Computed values

## vacuum-separated HfO₂ (101) slab containing 8 cation planes and constructed from the non-centrosymmetric orthorhombic structure (space group Pca2_1), [001] polar axis, adsorbate-free, equilibrium in-plane lattice, areas and face polarity taken before relaxation
PBEsol on r2SCAN+rVV10 geometries results
remark: not checked against measurements
energy of the crystal that it was cut from relative to the bulk monoclinic (P21/c) phase: 60.0 meV per cation

## t-Hf₀.₅Zr₀.₅O₂ (110) slab in vacuum (P42/nmc, 6 cation layers), 1 H₂O adsorbed on each side of the slab per 26 Å² cell, Hf and Zr on alternating planes, indexed to a 3.6 × 3.6 × 5.2 Å bulk cell
PBEsol on r2SCAN+rVV10 geometries results
remark: not checked against measurements
energy of the crystal that it was cut from relative to the bulk monoclinic (P21/c) phase: 106.6 meV per cation

## vacuum-separated ZrO₂ (111) slab containing 5 cation planes and constructed from the non-centrosymmetric orthorhombic structure (space group Pca2_1), polar axis: c, adsorbed H₂O: 1 per face, cell area: 46 Å²
one-shot HSE06 on r2SCAN+rVV10 orbitals and geometries results
remark: not checked against measurements
energy of the crystal that it was cut from relative to the bulk monoclinic (P21/c) phase: 62.4 meV per cation